Calculated properties

* gas-phase abstraction Cu(P(CH3)3)(acac) + CH3 → Cu(P(CH2)(CH3)2)(acac) + CH4, acac: acetylacetonate: transition-state theory with Eckart tunneling on PW6B95-D3(BJ)//ωB97X-D3(BJ) (remark: not checked against measurements) log₁₀ of the rate coefficient in cm³ molecule⁻¹ s⁻¹ at 100 °C in the high-pressure limit -17.9, log₁₀ of the rate coefficient in cm³ molecule⁻¹ s⁻¹ at 200 °C in the high-pressure limit -17.1, log₁₀ of the rate coefficient in cm³ molecule⁻¹ s⁻¹ at 300 °C in the high-pressure limit -16.6, log₁₀ of the rate coefficient in cm³ molecule⁻¹ s⁻¹ at 400 °C in the high-pressure limit -16.1
* reaction Al(iPr-amd)Cl2* → Al(iPr-amd)Cl* + Cl* on Al/Cu-terminated η2-CuAl(001) (axes b < c < a), iPr-amd: N,N'-diisopropylacetamidinate: rev-vdW-DF2 Al-Cl separation at the saddle point for the dissociating bond 2.89 Å, absolute value of the transition-state imaginary frequency, frozen slab 24 1/cm, Bader charge on the adsorbate in the transition state (net) -0.58 e, zero-point energy contribution to the forward activation barrier 0.00 eV
* Si₀.₅Ge₀.₅(100)(2×1) with two H per dimer (one on each atom), etch step (*Ge)(*Si)(*SiH)Ge(OH) + H2O(g) + H2O(g) → (*Ge)(*Si)Ge(OH)2 + *SiH2 + H2O(g) (H2O breaking the Ge-Si dimer bond, with a second H2O as the proton's relay), at the Ge initially bonded to O (1.81 Å), Si (2.40 Å), Si (2.48 Å) and Ge (2.45 Å), breaking its 2.48 Å bond, 1.22 nm² cell: r2SCAN+rVV10 (remark: one random arrangement of the alloy) new Ge-O bond length in the product 1.80 Å, new Si-H bond length in the product 1.48 Å
* polar orthorhombic (Pca21) ZrO2 with Sn on 6.25% of the cation sites, clamped to the polar phase's (001) plane at +2% biaxial strain, in its own lowest orientation, one quasi-random Zr30Sn2O64 cell: DFT (PBEsol) (remark: not checked against measurements) relative energy with respect to the ferroelectric Pca2_1 film -11.0 meV per formula unit
* zinc-blende GaAs (F-43m), As on Ga's site next to Be on Ga's site, charge +1, atom: As with 4 As at 2.48 to 2.49 Å, part of the defect: r2SCAN meta-GGA ground-state q_Bader(As) 0.06 e, defect-induced change in the Bader charge on arsenic 0.73 e
* clean Pt(111), O atom (in CO; bonded to C) of the adsorbed product of the step Ni(CO)4 → Ni(CO)3* + CO*, surface coverage 0.94 nm⁻²: r2SCAN+rVV10 (remark: the program warned about the relaxation's electronic state; the product may have lower forms) oxygen–carbon bond length 1.18 Å, z coordinate relative to the highest non-hydrogen atom of the slab without adsorbate 2.6 Å
* α-cristobalite SiO2(101) with 4.9 single silanols per nm², W atom (in CH3Cl3W; bonded to C and 3 Cl, and to O of the surface) of the adsorbed product of the step O-WCl4* + AlMe3 → O-WMeCl3* + AlMe2Cl (earlier: WCl5 binds at O-H and loses Cl as HCl), coverage 0.61 per nm²: HSE06 ΔSCF on r2SCAN+rVV10 geometries (remark: its lab check passed, but had no case like this; its calibration, in a metal, may not carry over; the product may have lower forms; about the mean of a spin-split line; less sure for a transition metal in a compound) W 4f7/2 binding energy (referenced to the vacuum level of the adsorbate-free surface, calibrated to one measured line) 40.82 eV
* amorphous In-Ga-Zn-O (In:Ga:Zn = 5:1:3), O atom (bonded to 4 In; to 3 In and 1 Zn without the defect; 4.00 Å from the defect) at an O vacancy (charge +2; the missing O was bonded to 2 In and 2 Zn; nearest metals In at 2.1 Å, Zn at 2.4 Å, In at 2.6 Å, Zn at 2.8 Å and Zn at 2.8 Å): r2SCAN meta-GGA (remark: not checked against measurements; a learned potential made the glass; includes a lasting rearrangement of the glass; without the cell's charged background, about 0.2 eV higher per unit of positive charge; with the core hole its sign may differ) initial-state O 1s core-level shift (CLS) from the mean O binding energy in the defect-free film 0.06 eV, initial-state oxygen 1s core-electron binding energy minus that of the same atom without the defect 0.35 eV
* MoO₂I₂* dissociation to MoO₂I* + I* on H/Mo(321) with 10.8 H atoms/nm², 1.11 nm² surface supercell: rev-vdW-DF2 (remark: this method missed its lab check on clean surfaces' barriers; the layer rearranges into a higher form than its reference, and a lower one may exist) TS energy vs. gas-phase reactant -5.15 eV, coverage-induced shift of the transition-state energy from its clean-surface value, both relative to the gas phase 1.72 eV
* Al₂O₃ layer on the 4H-SiC(0001) surface, O atom (bonded to 3 Al at 1.78 to 2.08 Å; 1.9 Å from the defect's centre; 2.5 Å into the amorphous Al2O3 from the interface at the C face (000-1) of 4H-SiC) at an O vacancy (charge +2; 2.1 Å into the amorphous Al2O3 from the interface at the C face (000-1) of 4H-SiC) in a stack: PBEsol ΔSCF on HSE06 geometries (remark: atoms' shifts narrowly missed their lab check; one small model of the interface; includes a wider rearrangement of the stack) O 1s core-electron binding energy shift (ΔCEBE), zeroed at the interior average of the amorphous Al₂O₃ film without the defect 0.18 eV, initial-state O 1s CLS vs. the mean line of the defect-free a-Al₂O₃ interior 0.73 eV, O 1s binding energy shift arising from final-state effects, relative to the average line inside the amorphous Al₂O₃ in the absence of the defect -0.55 eV
* Al₃Zr (I4/mmm, No. 139), freestanding [100]-oriented nanowire, 1.15 nm in diameter,, D0₂₃ structure, 24 atoms per repeat unit, composition Al₁₈Zr₆: PBEsol on rescaled r2SCAN geometries (remark: not checked against measurements) E − E_bulk per atom at 0 K 0.759 eV/atom, excess energy per unit nominal surface area at 0 K 2.04 J/m2
* bixbyite In₂O₃, C-for-O substitution (C_O), total magnetic moment 1 μB for q = +3 and 0 μB for q = +2: DD-r2SCAN (remark: it has rearranged away from the named sites; a lower state was found; one charge is never the lowest (negative U)) (+2/+3) charge transition level above the VBM 2.05 eV, (+2/+3) charge transition level below the CBM 1.47 eV
* bare rutile TiO2(110), ordered monolayer of the carboxylic acid C7HF5O2 (R-COOH → RCOO* + H*, R = pentafluorophenyl, H* on a surface anion), 2.61 molecules per nm², 1 per cell: r2SCAN+rVV10 on rev-vdW-DF2 geometries (remark: not checked against measurements; sensitive to the slab's thickness) reaction energy per molecule relative to the uncoated surface and gas-phase molecules (negative = favorable) -2.35 eV
* clean (100) surface of TiN, C atom (in C2H5; bonded to 3 H and C; one of 2 alike) of the adsorbed product of the step ZnEt* → Zn* + Et* (earlier: ZnEt2 dissociates at its bond to Et), surface coverage 0.86 nm⁻²: r2SCAN+rVV10 (remark: the product may have lower forms) min. C-H bond distance 1.09 Å, longest C–H bond 1.11 Å, bond distance R(C–C) 1.52 Å, z coordinate relative to the highest non-hydrogen atom of the slab without adsorbate 2.8 Å
* 2H-WSe₂, P-for-Se substitution paired with a W vacancy (P_Se–V_W), 2H, expt. lattice constants, q = -1, Cs defect symmetry: RPBE (remark: the ground state's spin is unsure) P-Se bond distance at the defect site 2.350 Å
* (Ca, Hf)-codoped w-Al₀.₇₅Sc₀.₂₅N with Ca on 8.33% and Hf on 8.33% of cation sites, stress-free, Al₂₈Sc₁₂Hf₄Ca₄N₄₈ SQS supercell, one configuration: HSE06 on r2SCAN+rVV10 geometries (remark: this method missed its lab check) computed band-gap energy (counting any defect levels) 3.30 eV
* corundum (Al₂O₃), Hf-for-Al substitution paired with the O self-interstitial (Hf_Al–Oᵢ), charge 0, spin 1/2, about C1 symmetry, nucleus: O with 3 Al at 1.84 to 1.98 Å and 1 O at 1.88 Å, with the most spin: PBEsol on HSE06 geometries (remark: this charge is never the stable one) Fermi contact hyperfine coupling a_iso of ¹⁷O -41.6 MHz, ¹⁷O dipolar hyperfine coupling T (A∥ = a_iso + 2T) -81.8 MHz, ¹⁷O C_Q -5.38 MHz, local spin population from Voronoi analysis 0.478 electrons
* ordered GeSe₀.₇₅S₀.₂₅ (P1̄, No. 2), Pd-for-Ge substitution (Pd_Ge), ordered alloy, 2i site coordinated by 1 S and 2 Se, mean distance 2.53 Å: r2SCAN+rVV10 with HSE06 band edges highest stable defect charge state 0.00 e, lower limit of the stable charge states -2 e
* single-layer WS₂, one impact of a neutral 25 eV Ar atom, normal incidence, impact parameter 0.49 Å to a topmost S and 1.42 Å to W at 1.6 Å below the top, T = 0 K, at maximum force on the projectile: r2SCAN meta-GGA (remark: not checked against measurements; one trajectory, not a mean) potential energy referenced to the undisturbed surface and a distant projectile 11.97 eV
* clean (100) surface of MgO, one impact of a neutral 35 eV Ar atom, incident along the normal, aimed at a point 0.1 Å from the middle of the widest gap between the top atoms, on a line that passes 1.40 Å from O at the top and 1.45 Å from Mg at the top, slab at 0 K: r2SCAN molecular dynamics (remark: not checked against measurements; the total energy wasn't well conserved; one trajectory, not a mean) kinetic energy of the scattered Ar 7.28 eV, scattered Ar energy normalized to its incident energy 20.8 %
* clean β-Ga₂O₃(010) slab, surface Ga atom (bonded to 3 O, and to I of the adsorbate; 0.1 Å below the adsorbate-free surface's top heavy atom; one of 2 alike) beside reacted SiH2I2 (split into SiH2 (on O) and 2 × I (on Ga)), surface coverage 0.73 nm⁻²: r2SCAN+rVV10 (remark: the surface is metastable, as it has a lower form; other products may be lower) min. Ga-O bond distance 1.80 Å, longest Ga–O bond 1.86 Å, surface–adsorbate Ga–I bond length 2.75 Å
* a-SiO₂/a-InGaZnO₄ stack (model 2), Si atom (bonded to 3 O at 1.59 Å and 1 Cl at 2.12 Å; bonded to the added Cl; 1.8 Å into the amorphous SiO2 from the interface) at an O vacancy with added Cl (charge +1; 0.4 Å into the amorphous SiO2 from the interface) in a stack: HSE06 ΔSCF (remark: atoms' shifts narrowly missed their lab check; one small model of the interface; includes a wider rearrangement of the stack; the frozen core made Si's shifts 12% too large in test molecules) Si 2p core-electron binding energy shift (ΔCEBE), zeroed at the interior average of the amorphous SiO₂ film without the defect 1.02 eV
* H interstitial in the interfacial region of HfO₂ on In-terminated (001) InAs, 6.2 Å into the InAs from interface 1, the upper cation-terminated (001) face of InAs against HfO2, bonded to 1 As at charge +1, bonded to 1 In at charge -1: TASK (remark: one site in one model; one charge is only metastable; the same calculation in HSE06 missed its lab check) thermodynamic charge transition level ε(+1/0) referenced to the InAs valence band maximum 1.17 eV
* non-crystalline HfO₂ with F, in reconstructed form, recoil ejection of HfF4 from the surface, outward normal recoil on the HfF₄ moiety as a whole, bridging ligands shared with neighbours included, surface coordination 2 Hf-O/3 F-Hf, Hf 1.90 Å down from the highest atom, 1.19 nm² surface cell, 0 K: r2SCAN molecular dynamics (remark: not checked against measurements; may be off, as the trajectory didn't conserve energy well; a learned potential made the glass) estimated outward translational kinetic energy of emitted HfF₄ far from the surface, given a recoil of 11.81 eV 0.07 eV